DFT-r2SCAN run on zinc-blende SiGe, H–Ga defect pair (H(i)–Ga(Si)), an ordered alloy finished: metastable (-1/-2) thermodynamic transition level above the valence band edge = 0.39 eV
r2SCAN with HSE06 band edges run on Sr6ZrO8 [Fm-3m], vacancy on the Sr sublattice (V(Sr)) finished: emission bandwidth at 300 K for electron capture by a center of charge -1 = 0.64 eV